DFT results

Calculations on neutral interstitial carbon in tetragonal AlCrMo (I4mm, no. 107) (27-atom host supercell) with RPBE (remark: doubtful) yield a near-Fermi-level density of states (DOS, window half-width ≈ 0.4 eV) of 0.681 states/eV per atom. With DFT (PBEsol), we obtain for a neutral vacant oxygen site in pyrolusite (manganese(IV) oxide) (24-atom host supercell) a near-Fermi-level density of states (DOS, window half-width ≈ 0.4 eV) of 0.319 states/eV per atom, a spin polarisation of the electronic states near the Fermi level of -5.11 %, a net spin magnetic moment per cell of 0.149 μ_B and a maximum site-projected spin moment of 2.640 μ_B. With DFT (PBE), we obtain for Ti4GeSi7 (C2) a near-Fermi-level density of states (DOS, window half-width ≈ 0.4 eV) of 0.367 states/eV per atom. Calculations on tetragonal Ti2Nb2CN3 (I4/mmm, no. 139) with DFT (PBE) yield a near-Fermi-level density of states (DOS, window half-width ≈ 0.4 eV) of 0.400 states/eV per atom. Calculations on tetragonal RuTaN (P4/nmm, no. 129) with DFT (PBEsol) yield a near-Fermi-level density of states (DOS, window half-width ≈ 0.4 eV) of 0.697 states/eV per atom. With DFT (PBEsol), we obtain for ruthenium-site platinum (next to 4 Al, 4 Ru and 4 Ti) in tetragonal Al3Ru3Ti2 (P-4m2, no. 115) (substitution level 1/12) a near-Fermi-level density of states (DOS, window half-width ≈ 0.4 eV) of 0.634 states/eV per atom. With LAK, we obtain for Cl substituting for Se (next to 3 Hf) in HfTiSe4 (P-3m1) (25% Cl) a near-Fermi-level density of states (DOS, window half-width ≈ 0.4 eV) of 0.427 states/eV per atom. Calculations on orthorhombic ReMoSe4 (Pmma, no. 51) with DFT (LDA) yield a near-Fermi-level density of states (DOS, window half-width ≈ 0.4 eV) of 0.380 states/eV per atom.